First-principles data

With DD-PBE0 on HSE06 geometries, we obtain for Sc on Hf's site next to interstitial H in monoclinic HfO2 (P21/c) (charge +1, spin 1/2, about C1 symmetry, nucleus: Hf with 7 O at 2.02 to 2.26 Å, 2.15 Å from the atom with the most spin) (remark: the isotropic part lacks core polarization) an isotropic component of the ¹⁷⁷Hf hyperfine tensor of -19.0 MHz and a ¹⁷⁷Hf dipolar HFC A_dip (A∥ = A_iso + 2A_dip) of -0.71 MHz.
With r²SCAN, we obtain for Si3Ge:B (P-4m2, [B] = 1.9×10²⁰ cm⁻³, 0.521% of Si sites) (ordered alloy, periodic array of neutral dopants, site next to 4 Si, undoped r2SCAN lattice, site symmetry -42m, no SOC) (remark: the same calculation in HSE06 missed its lab check; another form is close in energy, and other methods may prefer it) a calculated dopant-induced band-gap change ΔEg between host-derived band edges of -0.018 eV.
Calculations on [Pt(C2O4)(OH)(H2O)]⁻(aq) (square planar, singlet, ligand bound by 2 carboxyl O; ligand, in any protonation state: oxalate) with ωB97M-V/SMD//B3LYP-D4 with 12 explicit outer waters yield a total charge on the outer waters from IAO population analysis of -0.17 e.
With transition-state theory on r2SCAN+rVV10, we obtain for the reaction O-Ni(C5H5)* + H2O → O-Ni(OH)* + CpH (co-reactant's ligand exchange; following O-H* + NiCp2 → O-Ni(C5H5)* + CpH; the grafted Ni is bonded to one O of the surface) on α-cristobalite SiO2(101) with 4.9 single silanols per nm² (1.63 nm² cell) (remark: this method missed its lab check on barriers; a higher saddle may lie on the way; the products lie above the transition state) a log10 of the rate constant in s⁻¹ from the adsorbed state at 300 °C of 3.3 and a log10 of the rate constant in s⁻¹ from the adsorbed state at 400 °C of 4.7.
Calculations on an In atom (bonded to 5 O; to 6 O without the defect; 2.67 Å from the defect) at an O vacancy (charge 0; the missing O was bonded to 2 In, 1 Ga and 1 Zn; nearest metals Ga at 1.6 Å, In at 1.9 Å, Zn at 2.3 Å, In at 2.7 Å and Ga at 3.0 Å) in amorphous phase of In-Ga-Zn-O with 1:1:2 cation stoichiometry with HSE06 on r2SCAN geometries (remark: such values missed their lab check, which had only other elements; a learned potential made the glass; includes a lasting rearrangement of the glass) yield a ¹¹⁵In quadrupolar coupling constant C_Q of 386 MHz.
Calculations on vacancy-compensated Nd-doped Pca2₁ ZrO2, Nd on 6.25% of cation sites and vacancies on 1.56% of O sites (Zr30Nd2O63 SQS supercell, one configuration, matched to the polar phase's (001) plane at 0% biaxial strain, own lowest-energy orientation) with HSE06 on r2SCAN+rVV10 geometries (remark: not checked against measurements; 4f levels left out) yield a highest occupied level relative to that of the polar Pca2_1 film, aligned at the anions of 0.00 eV and a conduction band minimum relative to that of the polar Pca21 film (aligned at the anions) of 0.00 eV.
Calculations on an unsupported 6-cation-layer ZrO2 (-111) slab cleaved from the monoclinic P21/c phase (bare, doped with 1 Y for Zr and 1 interstitial H per 44 Å² cell, dopants in the middle layers) with r2SCAN+rVV10 (remark: not checked against measurements) yield a solution energy for uptake of bixbyite Y2O3 and H2O and release of monoclinic ZrO2 of -0.023 eV per Y and an abs. change in face-to-face E_vac offset (doped vs. undoped) of 0.14 eV.
Calculations on an O atom (bonded to 1 In and 2 Ga at 1.86 to 2.17 Å) in a-InGaO (In:Ga = 1:2) (sample 7, generated by quenching, no defect introduced) with r²SCAN (remark: such values missed their lab check; a learned potential made the glass) yield an oxygen-17 quadrupolar coupling C_Q of 4.49 MHz and an asymmetry parameter of the nuclear quadrupole interaction of 0.86.
Calculations on Pt on Al's site in alpha-Al2O3 (R-3c) (net spin 2 μB at charge -1 and 1 μB at charge -2) with r²SCAN (remark: one charge is never the lowest (negative U); such barriers missed their lab check, and real ones can be far lower) yield a classical electron-capture energy barrier from the crossing of the configuration-coordinate curves, initial charge -1 of 0.00 eV, a Marcus barrier height for electron trapping at the defect with charge -1 of 0.01 eV and an activation barrier for capture of a hole at charge -2, Marcus model of 1.27 eV.
Calculations on the aqueous oxidation of the Si-H bond of SiH2(SiH3)-H (a cluster model of silicon) by peracetic acid with HF (one-step oxidation by 1 molar preassociated etchant with 3 added explicit waters) with LC-ωPBE-D3(BJ)/SMD//B3LYP-D4 (remark: this method missed its lab check; the change with temperature is unreliable) yield a log10 of the Eyring rate constant per bond (s⁻¹) at 80 °C and 1 M preassociated etchant of -11.6.
Calculations on a surface Al atom (bonded to 6 Ni and 3 Al, and to Cl and W of the adsorbate; 0.1 Å above the adsorbate-free surface's top heavy atom) beside intact adsorbed WCl6 on pristine NiAl(110) (θ = 1.08 nm⁻²) with r2SCAN on r2SCAN+rVV10 geometries (remark: partly dissociated, with a bond stretched by over 18%; may be in another magnetic state; at best metastable, as a reacted form is lower) yield an atoms-in-molecules (AIM) charge on Al in the ground state of 1.79 e and a final-state partial charge on Al from Bader analysis, including the charge of the core hole of 0.32 e.
With r²SCAN, we obtain for Cr on Al's site in RhAl (Pm-3m) (remark: not checked against measurements) a defect formation energy of dissolved Cr, chemical potentials fixed by bulk Cr and bulk Al of 1.85 eV.